First-principles data

r2SCAN with a full core hole predicts that an O atom (of a hydroxyl; neighbours Ga at 1.90 Å (which has 5 O), Ga at 2.01 Å (6 O); H at 0.969 Å; 0.97 Å from the defect) at interstitial H (charge +1; as a hydroxyl; nearest metals Ga at 2.3 Å, Ga at 2.6 Å, Ga at 2.7 Å, Ga at 2.8 Å and Ga at 2.9 Å) in am-Ga₂O₃ (1 eV smearing, energy calibration from the experimental ZnO peak position) (remark: not checked against measurements; a learned potential made the glass; includes a lasting rearrangement of the glass) has an O K-edge absorption intensity at the top of peak 1 of 2 (as a cross section) of 1.56 Mb and an O K-edge XAS peak cross-section (peak 2 of 2) of 0.77 Mb.

transition-state theory on r2SCAN+rVV10 predicts that MoCl5 adsorbed on a full inhibitor layer of butylphosphonic acid (bound by BuPO3H2 + OH* → PC4H10O3* + H2O; 5.6 per nm²) on native copper oxide modeled as Cu₂O(100) with 5.6 bridging OH nm⁻² (in-plane cell area 1.43 nm², pressure of the gas 10 Pa) (remark: not checked against measurements; the adsorbed precursor is ionized, so this holds only at about one per cell; with estimated vibrations) has a log10(θ) at adsorption-desorption equilibrium for the intact molecule, 400 °C, reactions ignored of -7.2.